Simulation summary

We ran DFT-HSE06 on Ga/F co-substituted polar orthorhombic Hf0.5Zr0.5O2, Ga at 3.12% of the cation sublattice and F at 1.56% of the anion sublattice (stress-free, one Zr16Hf15GaO63F SQS, monodomain, 1 = long axis, 3 = polarization direction with fluorite as the nonpolar reference) (remark: not checked against measurements) and found that its piezoelectric stress coefficient e33 is -1.39 C/m2, its piezoelectric stress coefficient e31 is -2.12 C/m2, its piezoelectric stress coefficient e32 is -1.59 C/m2, its piezoelectric stress coefficient e15 is -0.39 C/m2 and its piezoelectric stress coefficient e24 is 0.61 C/m2.
When polar orthorhombic (Pca21) ZrO2 with Sc on 12.5% of the cation sites and compensating vacancies on 3.12% of the O sites (biaxially strained (0%) (111) film, one Zr28Sc4O62 special quasi-random supercell, monodomain state, direction 1 the long axis and direction 3 the polar axis, with P measured from fluorite) is calculated with DFT-r2SCAN (remark: not checked against measurements; the polar phase is strongly distorted; functionals disagree widely), the piezoelectric stress coefficient e33 is -0.38 C/m2.
We ran DFT-r2SCAN on polar orthorhombic (Pca21) ZrO2 with S on 1.56% of the anion sites (stress-free, Zr32O63S cell, single domain, axis 1 the long one and 3 along the polarization as counted from fluorite) (remark: not checked against measurements) and found that its piezoelectric stress coefficient e33 is -1.57 C/m2, its piezoelectric stress coefficient e31 is -1.93 C/m2, its piezoelectric stress coefficient e32 is -1.95 C/m2, its piezoelectric stress coefficient e15 is -0.31 C/m2 and its piezoelectric stress coefficient e24 is 0.75 C/m2.
We ran DFT-PBEsol on Cd-doped wurtzite ZnS with Cd on 41.7% of cation sites (cell and ions relaxed to zero stress, one Zn28Cd20S48 SQS cell, single ferroelectric domain) (remark: not checked against measurements) and found that its piezoelectric stress coefficient e33 is 0.29 C/m2, its piezoelectric stress coefficient e31 is -0.20 C/m2, its piezoelectric stress coefficient e15 is -0.14 C/m2 and its effective thin-film piezoelectric coefficient e31,f is -0.31 C/m2.
When wurtzite Al0.67Sc0.33N with Mg on 2.08% of the cation sites and Si on 2.08% of the cation sites (stress-free, one quasi-random Al30Sc16SiMgN48 cell, single domain) is calculated with DFT-HSE06 (remark: not checked against measurements), the piezoelectric stress coefficient e33 is 2.51 C/m2, the piezoelectric stress coefficient e31 is -0.71 C/m2, the piezoelectric stress coefficient e15 is -0.24 C/m2 and the effective thin-film piezoelectric coefficient e31,f is -2.32 C/m2.
We ran DFT (LDA) on wurtzite ZnO with Zr on 2.08% of the cation sites and compensating vacancies on 2.08% of the cation sites (stress-free, one quasi-random Zn46ZrO48 cell, single domain) (remark: not checked against measurements) and found that its piezoelectric stress coefficient e33 is 1.42 C/m2, its piezoelectric stress coefficient e31 is -0.64 C/m2, its piezoelectric stress coefficient e15 is -0.49 C/m2 and its effective thin-film piezoelectric coefficient e31,f is -1.38 C/m2.
When wurtzite GaN alloyed with Li and Ti at 8.33% and 16.7% of the cation sites, respectively (cell and ions relaxed to zero stress, one Ga36Ti8Li4N48 SQS cell, single ferroelectric domain) is calculated with DFT-PBEsol (remark: not checked against measurements), the piezoelectric stress coefficient e33 is 1.06 C/m2, the piezoelectric stress coefficient e31 is -0.34 C/m2, the piezoelectric stress coefficient e15 is -0.20 C/m2 and the effective thin-film piezoelectric coefficient e31,f is -0.71 C/m2.
We ran r2SCAN+rVV10 on polar orthorhombic (Pca21) ZrO2 with Al on 6.25% of the cation sites and compensating vacancies on 1.56% of the O sites, with the dopants filling adjacent cation planes in turn, normal to the polar phase's c axis (stress-free, Zr30Al2O63 cell, single domain, axis 1 the long one and 3 along the polarization as counted from fluorite) (remark: not checked against measurements) and found that its piezoelectric stress coefficient e33 is -1.57 C/m2, its piezoelectric stress coefficient e31 is -1.89 C/m2, its piezoelectric stress coefficient e32 is -1.74 C/m2, its piezoelectric stress coefficient e15 is -0.29 C/m2 and its piezoelectric stress coefficient e24 is 0.68 C/m2.
We ran DFT-r2SCAN on wurtzite GaN alloyed with Mg and Sn at 16.7% and 16.7% of the cation sites, respectively (cell and ions relaxed to zero stress, one Ga32Mg8Sn8N48 SQS cell, single ferroelectric domain) (remark: not checked against measurements) and found that its piezoelectric stress coefficient e33 is 1.02 C/m2, its piezoelectric stress coefficient e31 is -0.48 C/m2, its piezoelectric stress coefficient e15 is -0.32 C/m2 and its effective thin-film piezoelectric coefficient e31,f is -0.77 C/m2.
When polar orthorhombic (Pca21) HfO2 with Ba on 6.25% of the cation sites and compensating vacancies on 3.12% of the O sites ((111) film at -2% biaxial strain, one quasi-random Hf30Ba2O62 cell, single domain, axis 1 the long one and 3 along the polarization as counted from fluorite) is calculated with DFT-PBEsol (remark: not checked against measurements), the piezoelectric stress coefficient e33 is -2.64 C/m2, the piezoelectric stress coefficient e31 is -1.76 C/m2, the piezoelectric stress coefficient e32 is -2.65 C/m2, the piezoelectric stress coefficient e15 is -0.54 C/m2 and the piezoelectric stress coefficient e24 is 0.45 C/m2.
When wurtzite GaN alloyed with Mg and Si at 8.33% and 8.33% of the cation sites, respectively ((0001) film, biaxial strain ε = +2%, one Ga40Mg4Si4N48 quasirandom cell, no domain walls) is calculated with DFT-r2SCAN (remark: not checked against measurements), the piezoelectric stress coefficient e33 is 1.01 C/m2, the piezoelectric stress coefficient e31 is -0.22 C/m2, the piezoelectric stress coefficient e15 is -0.16 C/m2 and the effective thin-film piezoelectric coefficient e31,f is -0.48 C/m2.
When the wurtzite polymorph of Zn0.67Mg0.33O with S substituting for 8.33 of every 100 anions (cell and ions relaxed to zero stress, one Zn32Mg16O44S4 SQS cell, single ferroelectric domain) is calculated with r2SCAN+rVV10 (remark: not checked against measurements), the piezoelectric stress coefficient e33 is 1.37 C/m2, the piezoelectric stress coefficient e31 is -0.60 C/m2, the piezoelectric stress coefficient e15 is -0.46 C/m2 and the effective thin-film piezoelectric coefficient e31,f is -1.32 C/m2.
When Y/H co-substituted polar orthorhombic ZrO2, Y at 6.25% of the cation sublattice and H at 3.12% of the anion sublattice (stress-free, one Zr30Y2O62H2 SQS, monodomain, 1 = long axis, 3 = polarization direction with fluorite as the nonpolar reference) is calculated with r2SCAN+rVV10 (remark: not checked against measurements), the piezoelectric stress coefficient e33 is -1.55 C/m2, the piezoelectric stress coefficient e31 is -1.44 C/m2, the piezoelectric stress coefficient e32 is -1.80 C/m2, the piezoelectric stress coefficient e15 is -0.20 C/m2 and the piezoelectric stress coefficient e24 is 0.68 C/m2.
When the wurtzite polymorph of AlN with As substituting for 2.08 of every 100 anions (variable-cell relaxation to zero stress, Al48N47As supercell, single-domain state) is calculated with DFT-PBEsol (remark: not checked against measurements), the piezoelectric stress coefficient e33 is 1.60 C/m2, the piezoelectric stress coefficient e31 is -0.62 C/m2, the piezoelectric stress coefficient e15 is -0.34 C/m2 and the effective thin-film piezoelectric coefficient e31,f is -1.11 C/m2.
When polar orthorhombic (Pca21) Hf0.5Zr0.5O2 with Ca on 6.25% of the cation sites and Ta on 12.5% of the cation sites (stress-free, one quasi-random Hf13Zr13Ta4Ca2O64 cell, single domain, axis 1 the long one and 3 along the polarization as counted from fluorite) is calculated with DFT-PBEsol (remark: not checked against measurements), the piezoelectric stress coefficient e33 is -1.56 C/m2, the piezoelectric stress coefficient e31 is -1.72 C/m2, the piezoelectric stress coefficient e32 is -1.59 C/m2, the piezoelectric stress coefficient e15 is -0.18 C/m2 and the piezoelectric stress coefficient e24 is 0.80 C/m2.
We ran DFT-HSE06 on polar orthorhombic (Pca21) Hf0.5Zr0.5O2 with Al on 6.25% of the cation sites and P on 6.25% of the cation sites (stress-free, one quasi-random Hf14Zr14Al2P2O64 cell, single domain, axis 1 the long one and 3 along the polarization as counted from fluorite) (remark: not checked against measurements; functionals disagree widely) and found that its piezoelectric stress coefficient e33 is -1.02 C/m2.
When wurtzite GaN alloyed with Be and Zr at 4.17% and 4.17% of the cation sites, respectively (cell and ions relaxed to zero stress, one Ga44Be2Zr2N48 SQS cell, single ferroelectric domain) is calculated with DFT (LDA) (remark: not checked against measurements), the piezoelectric stress coefficient e33 is 0.90 C/m2, the piezoelectric stress coefficient e31 is -0.46 C/m2, the piezoelectric stress coefficient e15 is -0.31 C/m2 and the effective thin-film piezoelectric coefficient e31,f is -0.71 C/m2.
When Sc/Cl co-substituted polar orthorhombic Hf0.5Zr0.5O2, Sc at 6.25% of the cation sublattice and Cl at 3.12% of the anion sublattice (stress-free, one Hf15Zr15Sc2O62Cl2 SQS, monodomain, 1 = long axis, 3 = polarization direction with fluorite as the nonpolar reference) is calculated with DFT (LDA) (remark: not checked against measurements), the piezoelectric stress coefficient e33 is -1.73 C/m2, the piezoelectric stress coefficient e31 is -1.30 C/m2, the piezoelectric stress coefficient e32 is -1.55 C/m2, the piezoelectric stress coefficient e15 is -0.21 C/m2 and the piezoelectric stress coefficient e24 is 0.65 C/m2.
When wurtzite GaN alloyed with Ca and Ge at 4.17% and 4.17% of the cation sites, respectively (cell and ions relaxed to zero stress, one Ga44Ca2Ge2N48 SQS cell, single ferroelectric domain) is calculated with DFT-r2SCAN (remark: not checked against measurements), the piezoelectric stress coefficient e33 is 0.75 C/m2, the piezoelectric stress coefficient e31 is -0.40 C/m2, the piezoelectric stress coefficient e15 is -0.30 C/m2 and the effective thin-film piezoelectric coefficient e31,f is -0.60 C/m2.
We ran DFT-HSE06 on wurtzite GaN alloyed with Be and Si at 4.17% and 4.17% of the cation sites, respectively (cell and ions relaxed to zero stress, one Ga44Be2Si2N48 SQS cell, single ferroelectric domain) (remark: not checked against measurements) and found that its piezoelectric stress coefficient e33 is 0.73 C/m2, its piezoelectric stress coefficient e31 is -0.39 C/m2, its piezoelectric stress coefficient e15 is -0.26 C/m2 and its effective thin-film piezoelectric coefficient e31,f is -0.57 C/m2.
We ran DFT-r2SCAN on polar o-HfO2 co-doped on the cation sublattice with Al (6.25%) and Mo (3.12%) (stress-free, one Hf29Al2MoO64 SQS, monodomain, 1 = long axis, 3 = polarization direction with fluorite as the nonpolar reference) (remark: not checked against measurements) and found that its piezoelectric stress coefficient e33 is -2.42 C/m2, its piezoelectric stress coefficient e31 is -4.05 C/m2, its piezoelectric stress coefficient e32 is -2.46 C/m2, its piezoelectric stress coefficient e15 is -0.75 C/m2 and its piezoelectric stress coefficient e24 is 0.45 C/m2.
When wurtzite Zn0.67Mg0.33O with germanium substituted on 4.17% of cation sites and a compensating cation-vacancy concentration of 4.17% of cation sites (cell and ions relaxed to zero stress, one Zn28Mg16Ge2O48 SQS cell, single ferroelectric domain) is calculated with DFT-r2SCAN (remark: not checked against measurements), the piezoelectric stress coefficient e33 is 1.48 C/m2, the piezoelectric stress coefficient e31 is -0.54 C/m2, the piezoelectric stress coefficient e15 is -0.41 C/m2 and the effective thin-film piezoelectric coefficient e31,f is -1.37 C/m2.
We ran DFT-PBEsol on polar orthorhombic (Pca21) Hf0.25Zr0.75O2 with Sr on 6.25% of the cation sites and compensating vacancies on 3.12% of the O sites (stress-free, one Zr23Hf7Sr2O62 SQS, monodomain, 1 = long axis, 3 = polarization direction with fluorite as the nonpolar reference) (remark: not checked against measurements) and found that its piezoelectric stress coefficient e33 is -1.41 C/m2, its piezoelectric stress coefficient e31 is -1.15 C/m2, its piezoelectric stress coefficient e32 is -1.83 C/m2, its piezoelectric stress coefficient e15 is -0.28 C/m2 and its piezoelectric stress coefficient e24 is 0.58 C/m2.
When Y-doped polar orthorhombic HfO2 (Pca2₁) with Y on 12.5% of cation sites, compensating vacancies on 3.12% of O sites, and the dopants filling adjacent cation planes normal to b in turn (no applied stress, Hf28Y4O62 model cell, single-domain crystal, axis convention: 1 the longest axis, 3 parallel to P on the fluorite-referenced branch) is calculated with DFT (LDA) (remark: not checked against measurements), the piezoelectric stress coefficient e33 is -1.07 C/m2, the piezoelectric stress coefficient e31 is -0.66 C/m2, the piezoelectric stress coefficient e32 is -1.19 C/m2, the piezoelectric stress coefficient e15 is 0.11 C/m2 and the piezoelectric stress coefficient e24 is 0.61 C/m2.